Computed values

rVV10 predicts that a sheet of Ni5GaSe2 (I4/mmm) (2 layers) has a cleavage energy of 0.55 J/m^2. WC gives copper substituting for silicon in tetragonal platinum aluminum silicide (PtAl4Si) (P4/mmm, #123) (1 out of 4) an average DOS within approximately ±0.4 eV of the Fermi level of 0.268 states/eV per atom. LDA gives rhombohedral titanium gallium carbide (Ti2GaC) (R3m, #160) an average DOS within approximately ±0.4 eV of the Fermi level of 0.432 states/eV per atom. optB88-vdW gives the (100) facet of orthorhombic barium calcium zinc phosphide (BaCaZnP2) (Cmc21, #36) (film thickness 6.3 Å) a conduction band minimum below the vacuum level of 3.12 eV.